Simulation summary

amorphous solid Ta2Si, melted and then quenched by LDA on PBEsol geometries (remark: a learned potential made the glass) -> density of states at the Fermi level 0.56 states/(eV atom), energy above the I4/mcm crystal 0.318 eV/atom
substitutional F at the Mo site 5.0 Å below the Si-terminated (112) surface of tetragonal MoSi2, fluorine relaxes away from the ideal site by rev-vdW-DF2 -> height of F above the clean surface's top atoms -5.54 Å, displacement of F from the lattice site 1.13 Å, distance from F to the nearest Si 1.73 Å, Bader charge of F -0.95 e, largest displacement of a host atom 0.21 Å
diamond cubic elemental silicon [Fd-3m], Cl_i defect, charge state +1, free-carrier scattering neglected, defect concentration 1 × 10²⁰ cm⁻³, T = 300 K, RTA by HSE06 (partly with r2SCAN force constants) + T-matrix and Boltzmann transport (remark: the same calculation in r2SCAN missed its lab check on dopants that give free carriers; from a small supercell, whose images affect the defect strongly; rough, as an atom is too loosely held to be harmonic) -> phonon frequency (below which 50% of the heat is carried) 1.9 THz, phonon mean free path (below which 50% of the heat is carried) 1000 nm
a bilayer of H-MoSTe (S-Mo-Te from the bottom) on WSe2 sliding from AbA BaB to AbA CbC stacking, sites lettered from the bottom, anions in capitals, strained to a common lattice by DFT-LDA (remark: not checked against measurements) -> peak interlayer shear stress (out of AbA BaB stacking) 620 MPa
gas-phase reaction WOBr4 + NH3 → WOBr3(NH2) + HBr by r2SCAN-D4//ωB97M-V (remark: not checked against measurements; the program warned about an electronic state; the barrier from the reactants' complex may be much higher) -> activation enthalpy at 298 K (one step, from separated reactants) 45.4 kJ/mol
[NbOF2(OH)3]2- in aqueous media, octahedral structure, 2S + 1 = 1 by ωB97M-V/SMD//B3LYP-D4 with no outer waters -> HOMO energy -9.987 eV, LUMO energy (may be a diffuse state) 0.928 eV, continuum solvation energy -894.9 kJ/mol, dipole moment (about the center of mass) 4.93 D
HCN adsorbed on the Si-terminated TiSi(210) surface (b < c < a) by RPBE//rev-vdW-DF2 (remark: the same calculation in rev-vdW-DF2 missed its lab check) -> adsorption energy (negative if bound) -0.95 eV, formation energy (against CH4(g), NH3(g) and H2(g)) 2.26 eV
(101) surface of α-cristobalite SiO2 bearing 2.4 trimethylsiloxy and 2.4 OH groups per square nanometer, C atom (in CO2; bonded to 2 O, and to C of the surface) of reacted CO2 (turned into C2H3O2 (with CH3 from the slab, on Si)), surface coverage 0.61 nm⁻² by r2SCAN ΔSCF on r2SCAN+rVV10 geometries (remark: not checked against measurements; one of several forms of this termination; other products may be lower; less sure, as electrons probably drifted into a level that the hole pulls down) -> core-level C 1s binding-energy shift (relative to C bonded to 2 O in gaseous CO2) -3.53 eV, final-state (screening) part of the C 1s shift (relative to C bonded to 2 O in gaseous CO2) -2.32 eV
InGaZnO4 (amorphous, 6.9 surface OH per nm²), C atom (in C4H10Al; bonded to 2 H, C and Al; C-C 1.54 Å, C-Al 2.01 Å) of reacted AlEt3 (split into C4H10Al (on O) and C2H5 (on Ga)), surface coverage 0.86 nm⁻² by PBEsol ΔSCF on r2SCAN+rVV10 geometries (remark: not checked against measurements; one small patch, and a learned potential made the glass; the surface is metastable, as it has a lower form; other products may be lower) -> core-level C 1s binding-energy shift (relative to C bonded to 2 H, C and Al in gaseous AlEt3) -1.11 eV
GeSi3 [P-4m2], Er on Ge's site, an ordered alloy by DD-RSH-CAM -> distance from the Er atom to its nearest neighbour, Si (charge +1) 2.70 Å, displacement of the Er atom from the lattice site (charge +1) 0.96 Å, distance from the Er atom to its nearest neighbour, Si (charge 0) 2.74 Å, displacement of the Er atom from the lattice site (charge 0) 0.86 Å, distance from the Er atom to its nearest neighbour, Si (charge -1) 2.76 Å, displacement of the Er atom from the lattice site (charge -1) 0.95 Å
Ir7La2 [R-3m] by r2SCAN meta-GGA -> lattice constant a (hexagonal axes) 5.371 Å, lattice constant c (hexagonal axes) 39.526 Å
cubic Y2O3 [Ia-3], Bi on Y's site, on the 8a site with 6 O neighbours at a mean 2.28 Å by r2SCAN meta-GGA -> Bader charge of the Bi atom (defect charge +2) 2.56 e, Bader charge of the Bi atom (defect charge 0) 1.89 e, Bader charge of the Bi atom (defect charge -2) 0.72 e